Calculated properties

| Formula | Space group | Case | Method | Remark | E_b (positive if bound) [eV] |
|---|---|---|---|---|---|
| Al | Fm3̄m, no. 225 | N-S pair (interstitial N and S off-centre on a vacant Al site), 108-site supercell, N–S distance 4.54 Å, no shared host neighbors, N coordinated by 4 Al and S by 3 Al | RPBE on rescaled r²SCAN geometries | not checked against measurements; may include binding to the vacancy beside S; may not be converged with the k-mesh | 0.064 |
| Cu | Fm3̄m, no. 225 | Ge-O pair (Ge on Cu's site and interstitial O), 108-site cell, 1.87 Å separation, no common host neighbours, O with 5 Cu neighbours | r2SCAN | not checked against measurements | -0.115 |
| NiSi | Pnma, no. 62 | F-O pair (F off-centre on a vacant Si site and O off-centre on a vacant Ni site), MnP type structure, 96-site supercell, 2.47 Å apart, on lattice sites 2.26 Å apart, sharing no host neighbours, F beside 2 Ni, O beside 3 Si | r2SCAN | not checked against measurements; may include binding to the vacancies beside the guests; the interaction reaches far, so further shells and periodic images may matter | 0.995 |
| Ru | P6₃/mmc, no. 194 | Mn-N pair (Mn on Ru's site and interstitial N), separated by 4.26 Å, 1 host atom adjacent to both, 6 Ru around N, 96-site supercell | r2SCAN | not checked against measurements; the functionals find different magnetic states | -0.009 |
| Mo | Im3̄m, no. 229 | Ru-F pair (Ru on Mo's site and F off-centre on a vacant Mo site), 108-site supercell, pair separation 2.66 Å, lattice-site separation 2.73 Å, 1 common host neighbor, F coordinated by 4 Mo | RPBE on rescaled r²SCAN geometries | the same calculation in r2SCAN missed its lab check on indium's pairs in Cu and Ag; may include binding to the vacancy beside F | 0.337 |
| RuAl | Pm3̄m, no. 221 | Cu-Cu pair (Cu on Ru's site), CsCl-type structure, 108-site supercell, pair separation 4.21 Å, lattice-site separation 4.22 Å, 4 shared host neighbors | r2SCAN | not checked against measurements | -0.011 |